DFT results

formula, space group, system, functional, remark, result
F2 O3 Sr2 Ti1, "P4/nmm, #129", "N substitutional on O (NO), Wyckoff 4f, x = 0.75, y = 0.25, z = 0.29", r2SCAN with HSE06 band edges, further charges may be stable, zero-phonon line for electron capture in charge state 0 2.12 eV; Franck-Condon shift dFC for capture of an electron by a center of charge 0 1.26 eV; mean energy of the phonons coupled to electron capture by a center of charge 0 63 meV; lower bound on the HR factor for electron capture at charge 0 19.9; classical barrier height Eb for radiationless electron capture at defect charge 0 0.15 eV; PL peak position for radiative electron capture by the 0 charge state 0.86 eV
chalcopyrite beryllium silicon nitride, -, "C substitutional on N (CN), Δμ at the growth limit of lowest defect ΔHf", r2SCAN with HSE06 band edges, -, formation energy with the Fermi level at midgap 2.42 eV
O4 Sc1 W1 (111) surface, "Cmmm, #65", "2 O termination above ScW, from the bulk band edges", HSE06, -, ionization potential 5.34 eV
Ga1 In7 P8, "F-43m, #216", "interstitial H (H_i), Δμ at the growth limit of lowest defect ΔHf", r2SCAN+rVV10 with HSE06 band edges, -, formation energy with the Fermi level at midgap 1.48 eV
P2 Se1, "P21/m, #11", -, r2SCAN+rVV10, -, V/N 21.3 Å^3/atom
Ba3 O7 Sr4 (001) surface, "Immm, #71", a half layer of BaO termination above SrO, r2SCAN, -, Δz of surface O (positive away from the slab center) -0.40 Å; Δz of surface Ba (positive away from the slab center) -0.08 Å
La3YO6, Ia-3, "(111) surface, ending in 3 O over 3 O and 3 O", r2SCAN, -, γ_surf 0.78 J/m²
Rb2 Se2, "P-62m, #189", "vacant Rb site (VRb), Wyckoff site 3g, x = 0.65, y = 0, z = 0.5, growth conditions minimizing the defect's E_form", r2SCAN+rVV10 with HSE06 band edges, further charges may be stable, formation energy with the Fermi level at midgap 0.81 eV
Al5 Co2 (0001) surface, "P63/mmc, #194", Al termination above 3 Al, r2SCAN, -, electron work function 4.03 eV
HfSnS3, Pnma, "Ho dopant on a Sn site, growth conditions giving the lowest defect formation energy", r2SCAN+rVV10 with HSE06 band edges, -, formation energy with the Fermi level at midgap 0.83 eV
monoclinic aluminium niobate (001) surface, -, O termination above AlO, r2SCAN, -, tensile surface stress τ averaged over in-plane directions 3.0 N/m
N1 Si1 Ti3 (130) surface, "Cmcm, #63", Si termination above Ti, r2SCAN, -, electron work function 4.05 eV